Calculated properties

compound  symmetry  system  method  remark  result
aqueous cleavage of the P-O bond of [P(O)(OH)2-OP(O)2(OH)]⁻ by water  -  direct reaction in pure water with 3 more waters included explicitly, no intermediate adduct  r2SCAN-D4/SMD//B3LYP-D4  this method missed its lab check  Gibbs energy barrier at 25 °C (largest rise from the reactants or any minimum reached first) 114.7 kJ/mol; log10 of the Eyring rate per bond in s⁻¹ (25 °C, in pure water) -7.3
PdCu3  No. 221  (111) SESF, same fault vector 1/3[-1-12] applied at two adjacent planes in turn  r²SCAN  this method missed its lab check  fault energy 10.8 mJ/m²
gas-phase reaction BMe(OMe)2 → B(OMe)2 + Me  -  -  PBE0-D3(BJ)  not checked against measurements  bond dissociation enthalpy at 298 K 430.7 kJ/mol; reaction entropy at 298 K and 1 bar 161 J/(mol K)
amorphous oxide with a metal composition of In:Ga:Zn = 5:1:3  -  O atom (bonded to 4 In; 2.54 Å from the defect) at an O vacancy (charge +2; the missing O was bonded to 3 In and 1 Zn; nearest metals In at 2.3 Å, In at 2.3 Å, Zn at 2.6 Å, In at 2.6 Å and In at 3.7 Å)  r²SCAN  not checked against measurements; a learned potential made the glass; without the cell's charged background, about 0.2 eV higher per unit of positive charge; with the core hole its sign may differ  initial-state O 1s binding-energy shift (relative to its element's mean in the defect-free film) 0.36 eV; initial-state O 1s binding-energy shift (relative to the same atom without the defect) 0.57 eV
CO2 precursor or reactant on a fluorinated α-Al2O3(0001) surface with 15.3 bridging fluorine atoms per nm²  -  molecularly adsorbed at 0.73 per nm²  HSE06-D3//r2SCAN+rVV10  not checked against measurements  adsorption energy (negative if bound) -0.18 eV
polar orthorhombic (Pca21) HfO2 with Ca on 3.12% of the cation sites and compensating vacancies on 1.56% of the O sites  -  (111) film at 0% biaxial strain, one quasi-random Hf31CaO63 cell, single domain, axis 1 the long one and 3 along the polarization as counted from fluorite  r2SCAN+rVV10  not checked against measurements  elastic constant C44 93 GPa; elastic constant C55 90 GPa; elastic constant C66 128 GPa
self-trapped holes (a peroxide at charge +2) in amorphous In-Zn oxide (In:Zn = 5:1)  -  on atoms within a few Å of an O site at the top of the valence band, originally bonded to Zn at 1.97 Å, Zn at 1.99 Å, In at 2.11 Å, In at 2.28 Å, Fermi level at the conduction band minimum, against the perfect film  r²SCAN  a learned potential made the glass; not checked against measurements, and a related check on crystals missed; a single hole may be bound too weakly; one site in one model; the holes would rather be in the valence band  formation energy (charge +1) 0.77 eV
adlayer of atomic N on Al-terminated D023-ZrAl3(110)  -  simulation cell of 1.47 nm² in the surface plane  RPBE//rev-vdW-DF2  not checked against measurements; the surface itself rearranges; lies above a mixture of thinner and denser layers in rev-vdW-DF2  mean formation energy per adsorbate (4.1 per nm², against N2(g)) -0.76 eV; mean formation energy per adsorbate (6.1 per nm², against N2(g)) -0.68 eV
amorphous oxide with a metal composition of In:Ga:Zn = 2:1:1  -  O atom (bonded to 3 In and 1 Ga; 3.88 Å from the defect) at an O vacancy (charge +2; the missing O was bonded to 3 In and 1 Zn; nearest metals In at 2.2 Å, In at 2.2 Å, In at 2.4 Å, Zn at 2.9 Å and In at 3.6 Å)  r²SCAN  such values missed their lab check; a learned potential made the glass; includes a lasting rearrangement of the glass  quadrupole coupling C_Q of ¹⁷O 1.73 MHz; field-gradient asymmetry η 0.53
dissociative electron attachment to gas-phase PHCl2 yielding PHCl⁻ + Cl  -  -  ωB97M-V//ωB97X-D3(BJ)  not checked against measurements  thermochemical threshold energy at 0 K 1.92 eV
gas-phase reaction Zr(OMe)3(OEt) → ZrH(OMe)3 + MeCHO  -  -  ωB97M(2)//ωB97M-V  not checked against measurements; the saddle lies below the separated products  activation enthalpy at 298 K (one step) 202.6 kJ/mol
junction of two Cu3Au-type Al3Sc(111) electrodes separated by a layer of C with an areal density of 3.5 atoms nm⁻²  -  stacking from bottom to top, close-packed rows parallel, leads aligned  RPBE  the same calculation in r2SCAN missed its lab check; an idealized interface; a lower structure may exist  work of separation (at the weakest cut) 2.02 J/m²
pristine monoclinic HfO2(-111)  -  C atom (in C5H7O2; bonded to H and 2 C) of reacted acetylacetone (enol) (split into C5H7O2 (on Hf) and H (on O)), adsorption density 0.76 nm⁻²  r2SCAN ΔSCF on r2SCAN+rVV10 geometries  not checked against measurements; other products may be lower  core-level C 1s binding-energy shift (relative to C bonded to H and 2 C in gaseous Hacac) -0.59 eV; initial-state part of the C 1s shift (relative to C bonded to H and 2 C in gaseous Hacac) 0.67 eV; final-state (screening) part of the C 1s shift (relative to C bonded to H and 2 C in gaseous Hacac) -1.26 eV
gas-phase dissociative ionization e⁻ + Ta(NEt2)3 → Ta(NEt2)2⁺ (rearranged) + NEt2 + 2 e⁻  -  -  ωB97M-V//ωB97X-D3(BJ)  not checked against measurements; a ground state's spin is unsure; spin-contaminated  thermochemical threshold energy at 0 K 9.13 eV
H⁻ + AlH(NiPr2)⁺ ion-pair channel of gas-phase AlH2(NiPr2) under electron impact  -  -  r2SCAN-D4//ωB97X-D3(BJ)  not checked against measurements  thermochemical threshold energy at 0 K 8.69 eV
Zn and Si co-doped wurtzite AlN (4.17% and 4.17% of cation sites, respectively)  -  stress-free, Al44Zn2Si2N48 SQS supercell, one configuration  HSE06  -  static permittivity perpendicular to c (at fixed strain) 7.87; static permittivity along c (at fixed strain) 9.28
gaseous TeO2Br  -  name: bromodioxotellurium  ωB97X-D3(BJ)  -  zero-point energy 0.146 eV
decomposition of adsorbed CH3C(C)CH to adsorbed CH3CC and adsorbed CH on the Ru(10-11) surface  -  -  optB88-vdW//rev-vdW-DF2  the same calculation in rev-vdW-DF2 missed its lab check  activation barrier from the adsorbed reactant 0.64 eV
HF-mediated Ga–O bond scission in the Ga2O3 model cluster GaF2(H2O)-OGa(OH)2(H2O) in water  -  extra explicit waters: 3, etchant: 1 M, path: new group binds to the metal first  LC-ωPBE-D3(BJ)/SMD//B3LYP-D4  this method missed its lab check; the metal has fewer neighbors than in many solids, so may react far more easily than its film; the metal may hold too few waters; ωB97M-V's barriers on metals are below measured ones; forms with a further bridge, which can be much lower, were left out  Gibbs energy barrier at 25 °C (largest rise from the reactants or any minimum reached first) 21.9 kJ/mol; log10 of the Eyring rate per bond in s⁻¹ (25 °C, 1 mol/L of etchant) 9.0
AlMe2Cl adsorbed on fluorinated wurtzite ZnO(10-10), with 11.9 F per nm²  -  coverage 0.75 per nm², reacted: split into AlC2H6 (on F, O and Zn) and Cl (on Zn), 1 Al-Cl bond opened  r2SCAN+rVV10  not checked against measurements; counts from the monomer, though the vapour can be largely dimers; the surface is metastable, as it has a lower form; other products may be lower  reactive adsorption energy from the gas (negative if exothermic) -2.41 eV
beta-Si3N4  -  carbon–carbon complex (CSi–CSi), charge +1, spin 1/2, about Cs symmetry, nucleus: Si with 4 N at 1.71 to 1.77 Å, 3.95 Å from the atom with the most spin, mean of 2 alike  r2SCAN on HSE06 geometries  -  net spin on the atom (in its Voronoi cell) 0.003 electrons
reaction SnCl4(g) + SiHCl3(g) → Sn(SiCl3)Cl3(g) + HCl(g)  -  -  r2SCAN-D4//ωB97X-D3(BJ)  not checked against measurements  reaction enthalpy at 298 K 48.3 kJ/mol
the transition state of the gas-phase reaction Hf(CH3O)(MeCp)2(CH3) + cyclo[NHSiH2NHSiH2] → Hf(NHSiH2NHSiH2OCH3)(MeCp)2(CH3)  -  singlet path, step 1 of 2; second reactant: a molecular model of a silazane ring of two Si; surface modeled: silicon nitride  ωB97X-D3(BJ)  -  Hf-O distance (bond that the reaction breaks) 2.04 Å; Hf-O Mayer bond order (bond that the reaction breaks) 0.74; Si-N distance (bond that the reaction breaks) 1.76 Å; Si-N Mayer bond order (bond that the reaction breaks) 0.99; Hf-N distance (bond that the reaction forms) 3.29 Å; Hf-N Mayer bond order (bond that the reaction forms) 0.14
free-standing rutile (P42/mnm) GeO2(101) slab with 6 cation layers  -  both in-plane lattice parameters strained by -2%, bare faces  r2SCAN+rVV10  the same calculation in HSE06 missed its lab check; the k-mesh can miss a band edge  ionisation energy (from the bulk band edge, mean of both faces) 8.06 eV